Computed values

crystal & case & functional & remark & shortest distance from the molecule's Mo to an inhibitor's H [angstrom] & precursor Mo height above the top non-hydrogen atom of the undisturbed layer [angstrom] & Bader charge of the adsorbate [e] \\
\hline
pristine TiN(100) & MoO2Cl2 adsorbed on a full inhibitor layer of pyridine (bound by pyridine → C5H4N* + ½ H2; 4.5 per nm²), 1.78 nm² surface unit cell & r2SCAN+rVV10 & the adsorbed precursor is ionized, so this holds only at about one per cell & 2.91 & 1.7 & -0.73 \\